{"formula": "low-density amorphous structure of InGaZnO4 at 4.75 grams per cubic centimetre", "case": "Ga atom (bonded to 4 O; 3.81 Å from the defect) at interstitial H (charge -1; as a hydroxyl; nearest metals Ga at 2.3 Å, In at 2.6 Å, Zn at 3.0 Å, Ga at 3.1 Å and In at 3.1 Å)", "xc": "LAK on r²SCAN geometries", "remark": "such values missed their lab check; a learned potential made the glass; metals trap two of the electrons, and in HSE06 such forms are almost never as stable as charge +1", "⁷¹Ga quadrupolar coupling constant C_Q [MHz]": 15.0}
{"formula": "W/β-Mo2N(001) (single adatom, clean surface)", "xc": "r²SCAN+rVV10", "remark": "this method missed its lab check on metal adatoms; the adatom is metastable, as it's lower once it enters or rearranges the surface; the slab's magnetism may be an artefact", "adsorption energy relative to the free atom (negative = bound) [eV]": -5.322}
{"formula": "mono-Cl-terminated Si(100)-(2×1) (one Cl bonded to each dimer atom)", "case": "etch step (*Ge)SiCl3 + Cl2(g) → *GeCl + SiCl4(g) (Cl2 breaking the last Si-Ge back bond; once the site has reacted with 2 Cl2; Ge in place of two of the site's Si neighbours), 1.18 nm² cell", "xc": "r²SCAN+rVV10", "remark": "includes the strain of a crowded layer", "zero-point energy correction to the reaction energy, from separated reactants to separated products [eV]": 0.03}
{"formula": "bare C54-TiSi2(001)", "case": "reaction aniline → C6H6N* + H* (by C-H scission), 1.57 nm² cell", "xc": "rev-vdW-DF2//r²SCAN+rVV10", "remark": "not checked against measurements; the slab has a lower form", "ΔE_r for forming the adsorbed products from the non-interacting reactants [eV]": -1.30}
{"formula": "α-cristobalite SiO2(101) with 4.9 single silanols per nm²", "case": "reaction Ga-O-H* + HfCl4 → Ga-O-HfCl3* + HCl (next cycle's ligand exchange; following O-H* + GaMe3 → O-GaMe2* + CH4 and then O-GaMe2* + H2O → O-GaMe(OH)* + CH4 and then O-GaMe(OH)* + H2O → O-Ga(OH)2* + CH4; the grafted Ga is bonded to one O and one OH of the surface), 1.63 nm² cell", "xc": "rev-vdW-DF2//r²SCAN+rVV10", "remark": "r2SCAN+rVV10 missed its lab check on barriers", "activation barrier from the adsorbed state [eV]": 0.96, "apparent activation energy (TS relative to the separated reactants) [eV]": -0.53, "reverse activation barrier measured from the adsorbed final state [eV]": 0.01, "overall reaction barrier, maximum energy rise from any state to a subsequent state, including product desorption [eV]": 1.20}
{"formula": "one Sb atom on a free-standing pristine WSe2 monolayer with the trigonal prismatic 1H structure", "case": "where it lands, in a periodic sheet of 81 atoms", "xc": "HSE06+rVV10 on r²SCAN+rVV10 geometries", "HOMO level, with the atom-side vacuum level as zero [eV]": -5.51, "energy of the lowest unoccupied state referenced to the atom-side vacuum level [eV]": -3.50}
{"formula": "Pb(HO2)(H2O2)(OH)(aq) + HO2⁻ = Pb(HO2)3⁻ + H2O", "case": "ligand, in any protonation state: peroxide", "xc": "r²SCAN-D4/SMD//B3LYP-D4 with no outer waters", "remark": "the same calculation in ωB97M-V/SMD missed its lab check; the method's mean absolute error on like measurements is 8.8 log units", "base-10 logarithm of the binding constant K at 25 °C": 12.8}
{"formula": "N2O on unpassivated NiAl(110)", "case": "coverage 1.08 per nm², intact", "xc": "r²SCAN+rVV10", "remark": "at best metastable, as a reacted form is lower in r2SCAN+rVV10", "E_def(surface) [eV]": 0.47, "adsorbate strain energy (distortion/interaction analysis) [eV]": 4.28, "adsorbate-slab interaction energy, excluding deformation energies [eV]": -6.12, "nonlocal correlation contribution to the adsorption energy (dispersion) [eV]": -0.24, "ΔE_ZPE on adsorption [eV]": 0.00, "maximum harmonic frequency of the adsorbate [cm⁻¹]": 1214}
{"formula": "Si2ON2", "sg": "Cmc21", "case": "P on O's site", "xc": "HSE06", "remark": "a charge may not be stable; the host's gap may be too narrow; not checked against measurements", "(2+/+) double donor level above the valence band [eV]": 0.54, "(2+/+) double donor level below the conduction band [eV]": 6.06}
{"formula": "V_O near the a-HfO2/a-InGaZn4O7 interface", "case": "6.6 Å into the amorphous InGaZn4O7 from interface 2, total charge 0, reaction: the O vacancy + H2 → 2 H on its cations", "xc": "HSE06", "remark": "one path at one site in one model; not checked against measurements", "initial-state energy, E_IS, with the lone neutral site and H2 in the gas phase as the energy zero [eV]": 0.96, "transition-state energy relative to the isolated neutral site and gas-phase H2 [eV]": 1.81, "energy of the final state with respect to the neutral site plus free H2 [eV]": 0.40}
{"formula": "wurtzite ZnO containing 33.3 at.% magnesium relative to total cations", "case": "(0001) film at -1% biaxial strain, one quasi-random Zn32Mg16O48 cell", "xc": "r²SCAN", "remark": "not checked against measurements", "basal-plane static dielectric constant at fixed strain": 7.22, "static dielectric constant along c at fixed strain": 8.06}
{"formula": "Ti2Cd", "sg": "I4/mmm", "case": "r2SCAN structure", "xc": "r²SCAN + SOC + Boltzmann transport with a constant mean free path", "remark": "not checked against measurements", "three-axis average of the transverse orbital MR at a field-mean free path product of 100 T nm [%]": 1.4, "three-axis average of the transverse orbital MR at a field-mean free path product of 1000 T nm [%]": 51, "longitudinal orbital MR (three-axis average, field × mean free path = 100 T nm) [%]": 0.52, "longitudinal orbital MR (three-axis average, field × mean free path = 1000 T nm) [%]": 17}
{"formula": "amorphous SiBCN with 8 at.% H (Si28B24N54C8H10 model)", "case": "reaction B-N + HF → B-F + H-N of one molecule with one B-N bond, at one 1.45 Å bond picked for a low transition state and for a low product, with the attacked B bonded to 3 N, and the leaving N to 1 H and 2 B at angles of 104° and 118° to the bond, at the transition state", "xc": "r²SCAN+rVV10", "remark": "the glass is a bond-switching model; the highest of 2 saddles; the attacked bond doesn't fully break", "Bader atomic charge Q of the attacked boron centre [e]": 2.28, "q_Bader(leaving N) [e]": -1.99, "net atomic charge of the molecule's F from Bader analysis [e]": -0.79, "Bader charge of the transferred hydrogen [e]": 0.71}
{"formula": "CH3OH* → CH3O* + H* on Rh(111) precovered with 3.0 CH2CHCH2/nm²", "case": "1.01 nm² cell", "xc": "RPBE//rev-vdW-DF2", "remark": "the reactant is unbound in this method, so this means little", "intrinsic activation energy of the surface step, from the adsorbed reactant [eV]": 0.98}
{"formula": "Si (Fd-3m) with Sb on 1.85% of the Si sites (9.2×10²⁰ cm⁻³)", "case": "periodic array of neutral dopants, at the undoped r2SCAN lattice, no spin-orbit coupling", "xc": "r²SCAN", "remark": "not checked against measurements", "zone-folding-corrected Fermi velocity ratio v_F(doped)/v_F(undoped band)": 1, "spectral weight retained by the unfolded band at E_F [%]": 98, "fraction of the band's weight on antimony at the Fermi surface [%]": 5.2, "projected weight of the undoped band on the atom to be replaced, at the Fermi surface [%]": 1.9}
{"formula": "a 3-atom In cluster on Ru(0001), with a quarter layer of O in hcp hollows (2×2)", "case": "unreacted with the surface", "xc": "PBEsol", "remark": "the same calculation in r2SCAN+rVV10 missed its lab check; the heaped form may be barely stable, or a saddle", "energy of the heaped or upright form less the flat-lying form [eV]": 1.26}